We ran optB88-vdW//rev-vdW-DF2 on the surface reaction C$_2$H$_5$* + O* ⟶ CH$_3$CH* + OH* on the Ru(0001) slab (remark: the same calculation in rev-vdW-DF2 missed its lab check) and found that its E$_a$ relative to separately adsorbed reactants is 1.43 eV.
We ran rev-vdW-DF2 on the surface reaction Rh(CH$_2$CHCH$_2$)$_3$* + O* ⟶ Rh(CH$_2$CHCH$_2$)$_2$* + CH$_2$CH(CH$_2$)O* on the Rh(211) slab (remark: this method missed its lab check; a much lower path may exist; only an estimate, as no saddle converged) and found that its E$_a$ relative to separately adsorbed reactants is 1.16 eV.
We ran optB88-vdW//rev-vdW-DF2 on the CH(a) + O(a) → OH(a) + C(a) step at the tungsten (110) surface (remark: the same calculation in rev-vdW-DF2 missed its lab check) and found that its E$_a$ relative to separately adsorbed reactants is 2.33 eV.
We ran r2SCAN+rVV10//rev-vdW-DF2 on the reaction MoCp2Cl2* + O* → Mo(cyclo[CCHCHCHCH])CpCl2* + OH* on Mo(110) (remark: the same calculation in rev-vdW-DF2 missed its lab check; the path may rise further; the barrier may be far too high, as the path may not begin at the reactant's lowest pose; only an estimate, as no saddle converged; further bonds break past the saddle) and found that its E$_a$ relative to separately adsorbed reactants is 0.71 eV.
We ran rev-vdW-DF2 on the reaction Ir(MeCp)(cod)* + O* → Ir(cod)* + cyclo[C(CH3)(O)CHCHCHCH]* on Ir(211) precovered with 7.7 O per nm² (1.82 nm² cell, cod: 1,5-cyclooctadiene) (remark: this method missed its lab check on clean surfaces' barriers; an adsorbed state may be short-lived; the path may rise further; the barrier may be too low, as DFT didn't follow the whole path; only an estimate, as no saddle converged) and found that its E$_a$ relative to separately adsorbed reactants is 2.21 eV.